Simulation summary

A C substitutional on Sb in zinc blende GaSb (F-43m) (net charge -1 e) was studied in r²SCAN, where its C off-site displacement Δr equals 0.00 angstrom.